Calculated properties

crystal & space group & functional & result \\
\hline
Na2CdGeSe4 & I-42m & MGGAC & hole effective mass mh* harmonically averaged over directions 1.052 m_e \\
rhombohedral As2Fr4Zn & R-3m & SCAN & hole effective mass mh* harmonically averaged over directions 1.048 m_e \\
tetragonal AlGaSb2 & I-42d & LDA & hole effective mass mh* harmonically averaged over directions 0.116 m_e; VRH shear modulus G 31.91 GPa; Hill Young's modulus EH 80.76 GPa; ΔE relative to P-4m2 -3.85 meV atom⁻¹; Poisson's ratio (Voigt–Reuss–Hill average) 0.265 \\
monoclinic CaO4Rb2Th & P2/m & r2SCAN & hole effective mass mh* harmonically averaged over directions 1.448 m_e \\